{"formula": "Pt(MeCp)Me3 adsorbed on bare CoSi2(111), ending in a Si-Co-Si trilayer", "case": "molecularly adsorbed at 0.91 per nm²", "xc": "rev-vdW-DF2", "remark": "not checked against measurements", "adsorption energy, defined as E(adsorbate/surface) − E(surface) − E(free adsorbate) [eV]": -0.69}
{"formula": "AlHI2 adsorbed on the Mo(110) surface", "xc": "rev-vdW-DF2", "remark": "this method missed its lab check; a bond is so stretched that an adsorbate may be little more than its pieces; some starts fell apart, so it may be short-lived", "energy of adsorption (negative = exothermic) [eV]": -4.20, "formation energy relative to Al(s), HI(g) and H2(g) [eV]": -5.62}